Calculated properties

Within r2SCAN on HSE06 geometries, the La(Zr) defect in ordered Hf₀.₅Zr₀.₅O₂ (space group Pc, #7) (polar orthorhombic phase, Hf and Zr in alternate (001) planes, charge +2, spin 3/2, about C1 symmetry, nucleus: Hf with 7 O at 2.02 to 2.32 Å, 5.11 Å from the atom with the most spin) (remark: a lower, rearranged state exists; the ground state is unsure; the defect's images may have set the spin's place) is found to have an integrated spin magnetization in the atom's Voronoi volume of -0.011 electrons.

Sb(Si)–Vac(Si) in Si-I (charge -2, spin 1/2, about D3d symmetry, nucleus: Si with 3 Si at 2.34 to 2.39 Å and 1 Sb at 2.82 Å, with the most spin, mean of 6 alike) was studied in r2SCAN on HSE06 geometries (remark: probably depends on the cell's size; sensitive to the k-mesh), where its integrated spin magnetization in the atom's Voronoi volume equals 0.068 electrons.

Within HSE06, the C(Si) defect in beta-Si₃N₄ (charge +1, spin 1/2, about Cs symmetry, nucleus: Si with 4 N at 1.73 Å, 1.73 Å from the atom with the most spin) is found to have an integrated spin magnetization in the atom's Voronoi volume of 0.007 electrons, a Ns↑ − Ns↓ in the atom's PAW sphere of -0.004 electrons, a spin-up minus spin-down p occupation in the atom's PAW sphere of -0.007 electrons and a d-projected spin magnetization within the atom's PAW sphere of 0.009 electrons.

Within PBEsol on HSE06 geometries, the Ga(Si) defect in 4H-SiC (4H polytype, charge 0, spin 1/2, on the hexagonal site of Si, about C1 symmetry, nucleus: Si with 4 C at 1.87 to 1.91 Å, 1.87 Å from the atom with the most spin) is found to have an integrated spin magnetization in the atom's Voronoi volume of 0.008 electrons.

Within HSE06, the Fe(Hf) defect in monoclinic HfO₂ (charge -1, spin 5/2, about C1 symmetry, nucleus: Hf with 7 O at 2.02 to 2.26 Å, 3.81 Å from the atom with the most spin) is found to have an integrated spin magnetization in the atom's Voronoi volume of 0.008 electrons, a Ns↑ − Ns↓ in the atom's PAW sphere of 0.001 electrons, a spin-up minus spin-down p occupation in the atom's PAW sphere of 0.001 electrons and a d-projected spin magnetization within the atom's PAW sphere of 0.007 electrons.

The Vac(Ga) defect in ZB GaAs (charge 0, spin 3/2, about C3v symmetry, nucleus: Ga with 4 As at 2.45 to 2.47 Å, 2.46 Å from the atom with the most spin, mean of 3 alike) was studied in HSE06, where its integrated spin magnetization in the atom's Voronoi volume equals 0.022 electrons, its Ns↑ − Ns↓ in the atom's PAW sphere equals -0.002 electrons, its spin-up minus spin-down p occupation in the atom's PAW sphere equals 0.009 electrons and its d-projected spin magnetization within the atom's PAW sphere equals 0.009 electrons.

C(Si)–Sn(Si) in quartz (SiO₂) (space group P3₂21, #154) (charge +1, spin 1/2, about C1 symmetry, nucleus: Si with 4 O at 1.61 to 1.62 Å, 3.44 Å from the atom with the most spin) was studied in DD-PBE0 on HSE06 geometries, where its integrated spin magnetization in the atom's Voronoi volume equals 0.000 electrons.

Within r2SCAN on HSE06 geometries, B on Si's site next to a vacancy of Si in zinc-blende SiGe (space group F-43m) (an ordered alloy, charge 0, spin 1/2, about Cs symmetry, nucleus: Si with 4 Ge at 2.40 to 2.41 Å, 2.41 Å from the atom with the most spin, mean of 2 alike) is found to have an integrated spin magnetization in the atom's Voronoi volume of 0.042 electrons.

Within HSE06, the C(N) defect in sinoite (Si₂N₂O) (charge 0, spin 1/2, about C1 symmetry, nucleus: Si with 1 O at 1.62 Å and 3 N at 1.72 to 1.73 Å, 4.44 Å from the atom with the most spin) is found to have an integrated spin magnetization in the atom's Voronoi volume of 0.003 electrons, a Ns↑ − Ns↓ in the atom's PAW sphere of 0.001 electrons, a spin-up minus spin-down p occupation in the atom's PAW sphere of 0.002 electrons and a d-projected spin magnetization within the atom's PAW sphere of 0.001 electrons.

Within PBEsol on HSE06 geometries, the N(O) defect in rutile SnO₂ (charge 0, spin 1/2, about C2v symmetry, nucleus: Sn with 5 O at 2.05 to 2.08 Å and 1 N at 2.11 Å, 2.11 Å from the atom with the most spin, mean of 2 alike) is found to have an integrated spin magnetization in the atom's Voronoi volume of -0.005 electrons.